DFT results

ZrSiO4 (space group I41/amd), Al on Si's site next to P on Si's site, charge +1, spin 1/2, about Cs symmetry, nucleus: P with 4 O at 1.54 Å, part of the defect, 5.24 Å from the atom with the most spin by PBEsol on HSE06 geometries (remark: the isotropic part lacks core polarization; in a test radical the isotropic part was over 25% off the all-electron value) => isotropic ³¹P hyperfine coupling constant -0.91 MHz, b(³¹P) (A∥ = a + 2b) 0.16 MHz
HF2⁻ attack on a SiF3-OSiH3 cluster representing SiO2 with Si–O bond rupture in aqueous medium, 2 additional explicit water molecules, 1 M etchant, associative mechanism by B3LYP-D4/C-PCM (remark: this method missed its lab check; rough, as its top isn't a saddle) => ΔG at 25 °C from the lower to the upper of the two points defining the ωB97M-V barrier 28.1 kJ/mol
amorphous indium-zinc oxide (1:1 In:Zn), O atom (bonded to 4 Zn; 3.51 Å from the defect) at an O vacancy with one H 2.0 Å away (charge -1; as H on metal; the missing O was bonded to 1 In and 3 Zn; the metals nearest to the vacant site are In at 1.6 Å, Zn at 1.9 Å, Zn at 2.1 Å, Zn at 2.6 Å and Zn at 3.3 Å) by r2SCAN (remark: not checked against measurements; a learned potential made the glass; it may ionize in a larger cell; metals trap two of the electrons, and in HSE06 such forms are almost never as stable as charge +1; without the cell's charged background, about 0.2 eV higher per unit of positive charge; with the core hole its sign may differ) => initial-state O 1s core-level shift (CLS) from the mean O binding energy in the defect-free film -0.15 eV, O 1s BE shift (initial state only, same atom, defective minus pristine) -0.09 eV
ScF3(100) at its fivefold site, ligand transfer F* + AlCl(CH3)2 → Cl* + AlF(CH3)2, which hands Cl to a top Sc atom (originally bonded to 5 F; already with 1 Cl in place of as many F), in-plane supercell area: 1.62 nm2 by RPBE//r2SCAN+rVV10 (remark: r2SCAN+rVV10 missed its lab check on barriers; a higher saddle may lie on the way; a lower path may exist; other bonds change too; the saddle covers only part of the step; the saddle may be that of another motion) => reaction barrier with respect to the adsorbed reactant 1.65 eV, saddle-point energy relative to the separated reactants 0.55 eV, energy barrier of the back reaction from the adsorbed products 0.03 eV
Ge (Fd-3m) with O on 3.12% of the Ge sites (1.4×10²¹ cm⁻³), periodic array of neutral dopants, at the undoped r2SCAN lattice, site symmetry mm2, no spin-orbit coupling, conduction band edge taken at L by HSE06 on r2SCAN geometries (remark: not checked against measurements; the band edge that is followed isn't the host's outermost in this method) => computed E_g (undoped host) 0.733 eV
amorphous GeSe, one N2 molecule, at one cell's bottleneck, in a ring of 10 Ge and 6 Se atoms, centred 2.32 Å from the nearest atom of the undisturbed glass, closest contact N to Se 2.79 Å, at the transition state by r2SCAN+rVV10 (remark: a learned potential made the glass) => rigid-host harmonic ω_max of the guest 2360 cm-1, ω_harm of the guest (2nd highest mode, fixed host) 250 cm-1, harmonic wavenumber ν̃ of the 3rd highest guest mode in a rigid glass matrix 210 cm-1, rigid-host harmonic frequency ω of guest mode 4 (in descending order of frequency) 200 cm-1, rigid-host harmonic frequency ω of guest mode 5 (in descending order of frequency) 170 cm-1
CoSi (space group P213), B20 structure, in tension along [111], other stresses relaxed by r2SCAN => smallest Christoffel matrix eigenvalue ρv² over all directions at 20% tensile strain 23.2 GPa
acid dissociation [Ru(NO3)2(H2O)4]⁺ ⇌ [Ru(NO3)2(OH)(H2O)3] + H⁺ in water, ligand, in any protonation state: nitrate by PBE0-D3(BJ)/SMD//B3LYP-D4 with no outer waters and a literature proton hydration energy (remark: the same calculation in ωB97M-V/SMD missed its lab check; the method's mean absolute error on like measurements is 4.1 log units) => acidity constant pK_a at 25 °C -1.1
amorphous gallium-zinc oxide (5:1 Ga:Zn), O atom (bonded to 3 Ga; 2.72 Å from the defect) at an O vacancy holding one H (charge +1; as H on metal; the missing O was bonded to 3 Ga; nearest metals Ga at 1.6 Å, Ga at 1.9 Å, Ga at 3.0 Å, Ga at 3.2 Å and Ga at 3.6 Å) by r2SCAN (remark: not checked against measurements; a learned potential made the glass; includes a lasting rearrangement of the glass; without the cell's charged background, about 0.2 eV higher per unit of positive charge; with the core hole its sign may differ) => initial-state O 1s core-level shift (CLS) from the mean O binding energy in the defect-free film 1.34 eV, O 1s BE shift (initial state only, same atom, defective minus pristine) 0.10 eV
low-density a-InGaZnO4 (ρ = 4.75 g/cm³), O atom (of a hydroxyl; neighbours Zn at 2.12 Å (which has 4 O), Zn at 2.13 Å (4 O), In at 2.21 Å (6 O); H at 0.996 Å; 1.0 Å from the defect) at interstitial H (charge +1; as a hydroxyl; nearest metals Zn at 2.5 Å, In at 2.6 Å, Zn at 2.6 Å, In at 2.8 Å and In at 3.0 Å), 1 eV line broadening, absolute energy scale set by the measured peak of ZnO by r2SCAN with half a core hole (remark: not checked against measurements; a learned potential made the glass) => peak absorption cross section at the oxygen K edge (1st peak out of 3) 0.50 Mb, O K-edge absorption cross section at the 2nd of 3 peaks 1.28 Mb, σ_peak (O K-edge XAS, peak 3 of 3) 1.11 Mb
the reaction IrF6* + H* → IrF5* + HF* on Ir(100) by r2SCAN+rVV10//rev-vdW-DF2 (remark: this method puts whole depositions too far uphill) => reaction energy relative to isolated adsorbed species, without coadsorbate interactions -0.94 eV
silicon carbodiimide nitride (space group No. 41), Cr interstitial, using elemental reference phases for the atomic chemical potentials by r2SCAN with HSE06 band edges (remark: a lower state may be missing; not checked against measurements) => defect formation energy E^f for a mid-gap Fermi level 2.11 eV, defect charge state q (E_F at midgap) 1 e